{"formula": "Fe5 Si3", "sg": "Im-3m", "xc": "r2SCAN", "absorption cross section per particle volume (C_abs/V) for a small sphere immersed in water, 400 to 700 nm [μm²/μm³]": 10, "absorption cross section per particle volume (C_abs/V) for a small sphere immersed in water, 700 to 1350 nm [μm²/μm³]": 2.3}
{"formula": "Mg6AgGa5", "sg": "Cmmm", "xc": "r2SCAN", "average net Bader charge per Mg atom [e]": 1.53, "average net Bader charge per Ag atom [e]": -1.63, "average net Bader charge per Ga atom [e]": -1.51}
{"formula": "Ag1 La1 Ni1", "sg": "Cmcm", "xc": "r2SCAN", "C44 [GPa]": 21.1, "C55 [GPa]": 28.9, "C66 [GPa]": 20.3}
{"formula": "Co2 Se8 Ta11", "sg": "Pnnm", "xc": "r2SCAN", "formation energy from the elements [eV per atom]": -0.63}